Computed values

Task: estimate the the study of a defect (r2SCAN+rVV10, against HSE06's band edges) result for interstitial H in Ag2HgGeTe3S (Cm).
Answer: energy of formation of the defect with the Fermi energy at the gap centre, in the growth limit that favours it 1.11 eV

Task: estimate the the study of a defect (r2SCAN+rVV10, against HSE06's band edges) result for substitutional sulfur on the chlorine site in monoclinic C6H4B2N2SeCl6 (#15).
Answer: energy of formation of the defect with the Fermi energy at the gap centre, in the growth limit that favours it 1.76 eV

Task: estimate the the study of a defect (r2SCAN, against HSE06's band edges, with one trapped carrier's self-interaction removed) result for an interstitial potassium atom in orthorhombic O12 Ti3 W2 (#60).
Answer: energy of formation of the defect with the Fermi energy at the gap centre, in the growth limit that favours it -0.30 eV and ΔEf of the interstitial (EF at mid-gap, μ of the pure element) -3.49 eV

Task: estimate the the study of a defect (r2SCAN, against HSE06's band edges) result for an interstitial magnesium atom in orthorhombic Ga1 N1 O2 Zn2 (#36).
Answer: energy of formation of the defect with the Fermi energy at the gap centre, in the growth limit that favours it 1.90 eV and ΔEf of the interstitial (EF at mid-gap, μ of the pure element) -0.78 eV

Task: estimate the the study of a defect (r2SCAN, against HSE06's band edges) result for V on Ge's site in post-perovskite MgGeO3 (Cmcm).
Answer: energy of formation of the defect with the Fermi energy at the gap centre, in the growth limit that favours it 0.23 eV

Q: What does the study of a defect (r2SCAN, against HSE06's band edges) give for interstitial O in Y4C7 (P21/c)?
A: The energy of formation of the defect with the Fermi energy at the gap centre, in the growth limit that favours it is 2.75 eV and the ΔEf of the interstitial (EF at mid-gap, μ of the pure element) is -2.88 eV.

Task: estimate the the study of a defect (r2SCAN, against HSE06's band edges) result for interstitial Cl in Zr5Ti7O24 (Pc).
Answer: energy of formation of the defect with the Fermi energy at the gap centre, in the growth limit that favours it 4.47 eV and ΔEf of the interstitial (EF at mid-gap, μ of the pure element) 3.27 eV

Q: What does the study of a defect (r2SCAN, against HSE06's band edges) give for substitutional antimony on the germanium site in chalcopyrite ZnGeP2?
A: The energy of formation of the defect with the Fermi energy at the gap centre, in the growth limit that favours it is 1.29 eV.

Q: What does the study of a defect (r2SCAN, against HSE06's band edges) give for an interstitial nickel atom in orthorhombic Ge1 O4 Sr2 (#33)?
A: The energy of formation of the defect with the Fermi energy at the gap centre, in the growth limit that favours it is 1.78 eV and the ΔEf of the interstitial (EF at mid-gap, μ of the pure element) is 1.78 eV.

Task: estimate the the study of a defect (r2SCAN, against HSE06's band edges) result for substitutional copper on the silicon site in 8H-SiC.
Answer: energy of formation of the defect with the Fermi energy at the gap centre, in the growth limit that favours it 4.65 eV

Task: estimate the the study of a defect (r2SCAN, against HSE06's band edges) result for an interstitial nitrogen atom in triclinic Bi2 Ca2 O5 (#2).
Answer: energy of formation of the defect with the Fermi energy at the gap centre, in the growth limit that favours it 3.99 eV and ΔEf of the interstitial (EF at mid-gap, μ of the pure element) 2.96 eV

Q: What does the study of a defect (r2SCAN, against HSE06's band edges) give for substitutional bismuth on the sulfur site in β-CuSCN (#186)?
A: The energy of formation of the defect with the Fermi energy at the gap centre, in the growth limit that favours it is 2.52 eV.